P(NMe2)3 adsorbed on α-cristobalite SiO2(101) with 4.9 single silanols per nm², coverage 0.61 per nm², intact; RPBE-D3//r2SCAN+rVV10 (remark: the same calculation in r2SCAN+rVV10 missed its lab check); adsorption energy E_ads (negative = exothermic) -0.93 eV